DFT-r2SCAN predicts that vacancy-assisted Bi migration in TaN (#187) (on the N sublattice, in a pair with one N vacancy) (remark: a structure wasn't relaxed in its final electronic state) has a Bader charge of Bi (at the transition state) of -0.79 e, a magnetic moment of Bi (at the transition state) of 0 μB, a relaxation volume (at the transition state) of 26.6 Å³, a shortest Bi-Ta distance (at the transition state) of 2.45 Å and a shortest Bi-N distance (at the transition state) of 2.95 Å.

DFT-r2SCAN predicts that amorphous Ta₄N₅ with one added Bi atom (relaxation started from the biggest holes in the network, averaged over sites) (remark: a learned potential made the glass) has a Bader charge of Bi (at the easiest hop's saddle) of 0.24 e, a Bader volume of Bi (at the easiest hop's saddle) of 25.7 Å³, a magnetic moment of Bi (at the easiest hop's saddle) of 0 μB and a distance from Bi to its nearest atom (at the easiest hop's saddle) of 2.42 Å.

DFT-r2SCAN gives Bi on Ta's site in amorphous Ni50Ta50 (mean over sites) (remark: a learned potential made the glass) a Bader charge of Bi of -0.44 e, a Bader volume of Bi of 21.0 Å³, a magnetic moment of Bi of 0 μB and a distance from Bi to its nearest atom of 2.51 Å.